First-principles data

Within r²SCAN, LaZn4Ge3 [P4/mmm] is found to have a free-carrier plasma energy without interband screening of 4.16 eV, a minimum unscreened ħω_p over polarizations of 2.46 eV, a ħω of the lowest plasmon of 14.30 eV, a localized surface plasmon resonance quality factor −ε1/ε2 at 633 nm of 0.12, a solar absorptivity of the opaque material of 38 % and a daylight transmittance of a 10 nm film of 20 %.
Within r²SCAN, Y4Pd3Au [Pmm2] is found to have a closest Y–Pd contact distance of 2.89 Å and a closest Pd–Au contact distance of 2.92 Å.
Within r²SCAN, Hf2Co2Ir2ZnAl [P-4m2] is found to have a maximum integrated spin magnetization within an atomic sphere of 1.30 μB and a ΔE (lowest non-altermagnetic order minus lowest altermagnetic order) of -6.3 meV per magnetic atom.
Within r2SCAN+rVV10, Tl3La2YSe6 [C2/m] is found to have a cell volume per atom of 30.6 Å3/atom.